Ag6Mg2Sc (C2/c, #15)
functional: r2SCAN meta-GGA
mean Bader charge on scandium atoms: 1.57 e
mean Bader charge on magnesium atoms: 1.55 e
mean Bader charge on silver atoms: -0.78 e

Cu4Si4Zr3 (Immm, #71)
functional: r2SCAN meta-GGA
mean Bader charge on zirconium atoms: 1.62 e
mean Bader charge on copper atoms: -0.68 e
mean Bader charge on silicon atoms: -0.54 e

Tl2Y2TiS6 (C2/m)
functional: r2SCAN+rVV10
mean Bader charge on thallium atoms: 0.65 e
mean Bader charge on yttrium atoms: 2.00 e
mean Bader charge on titanium atoms: 1.91 e
mean Bader charge on sulfur atoms: -1.20 e

NaBiO2 (C2/c)
functional: r2SCAN meta-GGA
mean Bader charge on sodium atoms: 0.88 e
mean Bader charge on bismuth atoms: 1.75 e
mean Bader charge on oxygen atoms: -1.31 e

Co2Ga5Hf4 (P2/m, #10)
functional: r2SCAN meta-GGA
mean Bader charge on hafnium atoms: 1.40 e
mean Bader charge on cobalt atoms: -1.26 e
mean Bader charge on gallium atoms: -0.62 e

C10H12N8O4 (C2/c, #15)
functional: r2SCAN+rVV10
mean Bader charge on carbon atoms: 0.95 e
mean Bader charge on hydrogen atoms: 0.50 e
mean Bader charge on oxygen atoms: -1.22 e
mean Bader charge on nitrogen atoms: -1.33 e

Cu3Pd13 (Amm2, #38)
functional: r2SCAN meta-GGA
mean Bader charge on palladium atoms: -0.07 e
mean Bader charge on copper atoms: 0.29 e

Ca12Cu6In (Im-3, #204)
functional: r2SCAN meta-GGA
mean Bader charge on calcium atoms: 1.20 e
mean Bader charge on copper atoms: -1.77 e
mean Bader charge on indium atoms: -3.04 e

Li3O4Rh (C2/m, #12)
functional: r2SCAN meta-GGA
mean Bader charge on lithium atoms: 0.90 e
mean Bader charge on rhodium atoms: 1.77 e
mean Bader charge on oxygen atoms: -1.12 e

Hf3N8TaZr3 (R-3m, #166)
functional: r2SCAN meta-GGA
mean Bader charge on hafnium atoms: 2.21 e
mean Bader charge on zirconium atoms: 2.03 e
mean Bader charge on tantalum atoms: 2.34 e
mean Bader charge on nitrogen atoms: -1.88 e

AsSSc4Te2 (P2/m, #10)
functional: r2SCAN meta-GGA
mean Bader charge on scandium atoms: 1.58 e
mean Bader charge on arsenic atoms: -1.94 e
mean Bader charge on tellurium atoms: -1.33 e
mean Bader charge on sulfur atoms: -1.73 e

Ag2AsRbS4 (I-42m, #121)
functional: r2SCAN+rVV10
mean Bader charge on rubidium atoms: 0.81 e
mean Bader charge on silver atoms: 0.45 e
mean Bader charge on arsenic atoms: 1.19 e
mean Bader charge on sulfur atoms: -0.72 e

CuF6GaZn (P-31c, #163)
functional: r2SCAN meta-GGA
mean Bader charge on copper atoms: 0.88 e
mean Bader charge on zinc atoms: 1.51 e
mean Bader charge on gallium atoms: 2.18 e
mean Bader charge on fluorine atoms: -0.76 e

La4Sc (R-3m, #166)
functional: r2SCAN meta-GGA
mean Bader charge on lanthanum atoms: 0.01 e
mean Bader charge on scandium atoms: -0.05 e

GeSnSrZn2 (I4mm, #107)
functional: r2SCAN meta-GGA
mean Bader charge on strontium atoms: 1.40 e
mean Bader charge on zinc atoms: 0.03 e
mean Bader charge on tin atoms: -0.64 e
mean Bader charge on germanium atoms: -0.83 e

BrCd3I2P (Pm, #6)
functional: r2SCAN+rVV10
mean Bader charge on cadmium atoms: 0.75 e
mean Bader charge on phosphorus atoms: -0.81 e
mean Bader charge on iodine atoms: -0.44 e
mean Bader charge on bromine atoms: -0.58 e

Ca2InBiSb (P21/m)
functional: r2SCAN+rVV10
mean Bader charge on calcium atoms: 1.40 e
mean Bader charge on indium atoms: -0.11 e
mean Bader charge on bismuth atoms: -0.97 e
mean Bader charge on antimony atoms: -1.72 e

CrGa3Ge2Y3 (P-62m, #189)
functional: r2SCAN meta-GGA
mean Bader charge on yttrium atoms: 1.58 e
mean Bader charge on chromium atoms: 0.01 e
mean Bader charge on gallium atoms: -0.56 e
mean Bader charge on germanium atoms: -1.54 e

Al17Mo4 (C2/c, #15)
functional: r2SCAN meta-GGA
mean Bader charge on molybdenum atoms: -2.30 e
mean Bader charge on aluminum atoms: 0.54 e

Al2Au5Ga2 (P-1, #2)
functional: r2SCAN meta-GGA
mean Bader charge on gold atoms: -0.99 e
mean Bader charge on gallium atoms: 0.61 e
mean Bader charge on aluminum atoms: 1.86 e

Co17Hf2 (R-3m, #166)
functional: r2SCAN meta-GGA
mean Bader charge on hafnium atoms: 1.73 e
mean Bader charge on cobalt atoms: -0.20 e

Ni4P2Sr (Cmmm, #65)
functional: r2SCAN meta-GGA
mean Bader charge on strontium atoms: 1.43 e
mean Bader charge on nickel atoms: 0.01 e
mean Bader charge on phosphorus atoms: -0.74 e

CaLa2Si2 (P4/mbm, #127)
functional: r2SCAN meta-GGA
mean Bader charge on calcium atoms: 1.24 e
mean Bader charge on lanthanum atoms: 1.17 e
mean Bader charge on silicon atoms: -1.63 e

PbSe (Cm)
functional: r2SCAN+rVV10
mean Bader charge on lead atoms: 0.88 e
mean Bader charge on selenium atoms: -0.88 e